{"formula": "monoclinic gallium oxide", "case": "Sn_Ga–Be_Ga, charge 0, at a 4-fold site of Ga and a 6-fold site of Ga, Cs symmetry", "xc": "HSE06 at r²SCAN's lattice", "average distance between the defect Be atom and 3 neighboring O atoms [Å]": 1.641}